Simulation summary

G0W0@ωB97X-D3(BJ)//ωB97X-D3(BJ) gives gaseous S(OH)(OiPr) (name: hydroxo(isopropoxo)sulfur) a binding energy of occupied level 13 counted down from the HOMO, degenerate levels counted once of 17.9 eV and a binding energy of occupied level 14 counted down from the HOMO, degenerate levels counted once of 19.8 eV.
G0W0@ωB97X-D3(BJ)//ωB97X-D3(BJ) gives gaseous Ta(OMe)5 (name: pentamethoxotantalum) (remark: not checked against measurements) a binding energy of occupied level 13 counted down from the HOMO, degenerate levels counted once of 15.8 eV, a binding energy of occupied level 14 counted down from the HOMO, degenerate levels counted once of 16.1 eV, a binding energy of occupied level 15 counted down from the HOMO, degenerate levels counted once of 21.7 eV, a binding energy of occupied level 16 counted down from the HOMO, degenerate levels counted once of 22.0 eV, a binding energy of occupied level 17 counted down from the HOMO, degenerate levels counted once of 29.9 eV and a binding energy of occupied level 18 counted down from the HOMO, degenerate levels counted once of 30.5 eV.
G0W0@ωB97X-D3(BJ)//ωB97X-D3(BJ) gives gaseous Rh(C5Me5) (name: (pentamethylcyclopentadienyl)rhodium) (remark: not checked against measurements) a binding energy of occupied level 13 counted down from the HOMO, degenerate levels counted once of 13.7 eV, a binding energy of occupied level 14 counted down from the HOMO, degenerate levels counted once of 14.3 eV, a binding energy of occupied level 15 counted down from the HOMO, degenerate levels counted once of 14.4 eV, a binding energy of occupied level 16 counted down from the HOMO, degenerate levels counted once of 14.8 eV, a binding energy of occupied level 17 counted down from the HOMO, degenerate levels counted once of 15.2 eV and a binding energy of occupied level 18 counted down from the HOMO, degenerate levels counted once of 16.6 eV.
G0W0@ωB97X-D3(BJ)//ωB97X-D3(BJ) predicts that gaseous PtMe(cod) (name: (1,5-cyclooctadiene)(methyl)platinum) (remark: not checked against measurements) has a binding energy of occupied level 13 counted down from the HOMO, degenerate levels counted once of 12.8 eV, a binding energy of occupied level 14 counted down from the HOMO, degenerate levels counted once of 12.9 eV, a binding energy of occupied level 15 counted down from the HOMO, degenerate levels counted once of 13.3 eV, a binding energy of occupied level 16 counted down from the HOMO, degenerate levels counted once of 14.4 eV, a binding energy of occupied level 17 counted down from the HOMO, degenerate levels counted once of 14.7 eV and a binding energy of occupied level 18 counted down from the HOMO, degenerate levels counted once of 15.1 eV.
G0W0@ωB97X-D3(BJ)//ωB97X-D3(BJ) predicts that gaseous GeF(NH2)2 (name: diamidofluorogermanium) (remark: not checked against measurements) has a binding energy of occupied level 13 counted down from the HOMO, degenerate levels counted once of 18.1 eV, a binding energy of occupied level 14 counted down from the HOMO, degenerate levels counted once of 26.8 eV, a binding energy of occupied level 15 counted down from the HOMO, degenerate levels counted once of 27.4 eV and a binding energy of occupied level 16 counted down from the HOMO, degenerate levels counted once of 35.2 eV.
G0W0@ωB97X-D3(BJ)//ωB97X-D3(BJ) gives gaseous Co(CF3)(CO)3 (name: tricarbonyl(trifluoromethyl)cobalt) (remark: not checked against measurements; a ground state's spin is unsure) a binding energy of occupied level 13 counted down from the HOMO, degenerate levels counted once of 18.4 eV, a binding energy of occupied level 14 counted down from the HOMO, degenerate levels counted once of 19.0 eV, a binding energy of occupied level 15 counted down from the HOMO, degenerate levels counted once of 19.8 eV, a binding energy of occupied level 16 counted down from the HOMO, degenerate levels counted once of 20.4 eV, a binding energy of occupied level 17 counted down from the HOMO, degenerate levels counted once of 22.3 eV and a binding energy of occupied level 18 counted down from the HOMO, degenerate levels counted once of 35.9 eV.
G0W0@ωB97X-D3(BJ)//ωB97X-D3(BJ) gives gaseous MoO2I (name: iododioxomolybdenum) (remark: not checked against measurements) a binding energy of occupied level 13 counted down from the HOMO, degenerate levels counted once of 28.6 eV.
G0W0@ωB97X-D3(BJ)//ωB97X-D3(BJ) gives gaseous MoCl2(NCMe)2 (name: bis(acetonitrile)dichloromolybdenum) (remark: not checked against measurements) a binding energy of occupied level 13 counted down from the HOMO, degenerate levels counted once of 15.2 eV, a binding energy of occupied level 14 counted down from the HOMO, degenerate levels counted once of 16.4 eV, a binding energy of occupied level 15 counted down from the HOMO, degenerate levels counted once of 16.8 eV, a binding energy of occupied level 16 counted down from the HOMO, degenerate levels counted once of 18.2 eV, a binding energy of occupied level 17 counted down from the HOMO, degenerate levels counted once of 22.1 eV and a binding energy of occupied level 18 counted down from the HOMO, degenerate levels counted once of 25.7 eV.
G0W0@ωB97X-D3(BJ)//ωB97X-D3(BJ) predicts that gaseous MoCl2(CO) (name: carbonyldichloromolybdenum) (remark: not checked against measurements; a ground state's spin is unsure) has a binding energy of occupied level 13 counted down from the HOMO, degenerate levels counted once of 17.1 eV, a binding energy of occupied level 14 counted down from the HOMO, degenerate levels counted once of 17.1 eV, a binding energy of occupied level 15 counted down from the HOMO, degenerate levels counted once of 17.6 eV, a binding energy of occupied level 16 counted down from the HOMO, degenerate levels counted once of 20.4 eV, a binding energy of occupied level 17 counted down from the HOMO, degenerate levels counted once of 24.2 eV and a binding energy of occupied level 18 counted down from the HOMO, degenerate levels counted once of 24.4 eV.
G0W0@ωB97X-D3(BJ)//ωB97X-D3(BJ) predicts that gaseous CoCp(PH3) (name: (cyclopentadienyl)(phosphine)cobalt) (remark: not checked against measurements) has a binding energy of occupied level 13 counted down from the HOMO, degenerate levels counted once of 11.5 eV, a binding energy of occupied level 14 counted down from the HOMO, degenerate levels counted once of 11.7 eV, a binding energy of occupied level 15 counted down from the HOMO, degenerate levels counted once of 12.5 eV, a binding energy of occupied level 16 counted down from the HOMO, degenerate levels counted once of 13.1 eV, a binding energy of occupied level 17 counted down from the HOMO, degenerate levels counted once of 13.2 eV and a binding energy of occupied level 18 counted down from the HOMO, degenerate levels counted once of 13.3 eV.
G0W0@ωB97X-D3(BJ)//ωB97X-D3(BJ) predicts that gaseous Fe(PF3) (name: (trifluorophosphine)iron) (remark: not checked against measurements; a ground state's spin is unsure) has a binding energy of occupied level 13 counted down from the HOMO, degenerate levels counted once of 22.7 eV, a binding energy of occupied level 14 counted down from the HOMO, degenerate levels counted once of 38.4 eV and a binding energy of occupied level 15 counted down from the HOMO, degenerate levels counted once of 39.8 eV.